[HSE06] BaSrCuAg [F-43m]: compression modulus = 24 GPa
[PET-OMAD-S (machine-learned potential)] RbAlSi [P-6m2]: compression modulus = 31 GPa
[PBEsol] Ca2PtN2 [I4/mmm]: compression modulus = 95 GPa
[Stillinger-Weber (force field)] Zn₄SSe₂Te [I4̄]: compression modulus = 76 GPa
[PBEsol] SbB3O6 [C2]: compression modulus = 51 GPa
[PBEsol] W6GeSi [Pm-3]: compression modulus = 290 GPa
[SevenNet-0 (machine-learned potential)] Ba2Ca2As2O [I4/mmm]: compression modulus = 40 GPa
[MACE-MPA-0+D3(BJ) (machine-learned potential)] RbLiMgS₂ [I4̄m2]: compression modulus = 25 GPa
[PBEsol] HfPdCuGa [F4̄3m]: compression modulus = 161 GPa
[HISS] K4Na2PAs [P-6m2]: compression modulus = 18 GPa
[PET-OMAD-S (machine-learned potential)] BaCd2PtSi [I4mm]: compression modulus = 66 GPa
[PBEsol] K4Cu4SeS3 [Imm2]: compression modulus = 46 GPa
[rVV10] Sn₂PtSSe₅ [P3m1]: compression modulus = 41 GPa
[PET-OMat-S (machine-learned potential)] Ni2Ga2Pb [P-3m1]: compression modulus = 92 GPa
[PBEsol] Ta₃N₂ [R3̄c]: compression modulus = 319 GPa
[SevenNet-l3i5 (machine-learned potential)] Hg₄MgZnSeTe₅ [Cm]: compression modulus = 36 GPa
[PBEsol] NaLaSe2 [P-3m1]: compression modulus = 33 GPa
[PBEsol] Li₉Bi₂Sb [Immm]: compression modulus = 31 GPa
[PET-OMat-S (machine-learned potential)] AuSiP2 [P-4m2]: compression modulus = 92 GPa
[PET-OMAD-S (machine-learned potential)] Cs₂Rb₂Br₃I [Cmmm]: compression modulus = 12 GPa
[HSE06] Nb2MoPt [Fm-3m]: compression modulus = 239 GPa
[PBEsol] KAlSe₂ [R3̄m]: compression modulus = 48 GPa
[PET-MAD-S 1.6 (machine-learned potential)] HfTi2Ru3Al6 [Imm2]: compression modulus = 163 GPa
[PBEsol] NaBiF₆ [R3̄]: compression modulus = 7 GPa